r²SCAN+U run on Cu3Mg4Fe3Sb2O15 (P-62m) finished: modulus of rigidity (G) = 54 GPa, E-modulus = 146 GPa
r²SCAN+rVV10 run on LaRuF7 (No. 14) (remark: the magnetic order is undecided) finished: largest atom-resolved magnetic moment = 1.16 Bohr magnetons, saturation magnetization = 0.00 T, energy of the lowest non-ferromagnetic order relative to the ferromagnetic state = 0.0 meV per magnetic atom
r²SCAN run on InSi (No. 164) finished: calculated energy gap = 0.00 eV
r²SCAN run on Re4OsC (P-6m2) finished: V/N = 13.0 Å^3/atom
r²SCAN run on Cu9GeV3Se12 (No. 35) finished: largest atom-resolved magnetic moment = 1.29 Bohr magnetons, saturation magnetization = 0.00 T
r²SCAN run on Y2NiRh4B4 (No. 69) finished: V/N = 13.0 Å^3/atom
r²SCAN run on 2H-NbS2 (No. 194) finished: E_form = -1.21 eV atom⁻¹ [expt.: NbS2 (phase not stated): formation enthalpy -356 kJ/mol (298.15 K)]
r²SCAN run on Cr6Ga2GeCN2 (No. 166) finished: calculated energy gap = 0.00 eV
r²SCAN+U+rVV10 run on TiNb3O6 (No. 148) finished: magnetization M = 0.00 μB per atom
r²SCAN+rVV10 run on ScHg2Sn (No. 139), (112) surface plane finished: work function φ = 3.96 eV
r²SCAN run on FeCoAl3 (No. 10) finished: V/N = 12.5 Å^3/atom
r²SCAN+rVV10 run on NbIn3Sn (No. 166) finished: V/N = 26.8 Å^3/atom
r²SCAN run on Pt2TiGe (No. 44) finished: E_form = -0.75 eV atom⁻¹
r²SCAN run on Ni4Pd4Cu (No. 139) finished: crystal density = 10.54 g/cc, energy relative to competing phases = 38 meV per atom, atomization energy per atom = 4.32 eV atom⁻¹, density of states at the Fermi level = 0.86 per eV per atom
r²SCAN run on CoPd5Ge3 (No. 38) finished: modulus of rigidity (G) = 44 GPa, E-modulus = 121 GPa
r²SCAN+rVV10 run on Sc2Te2Se (No. 36) finished: V/N = 27.7 Å^3/atom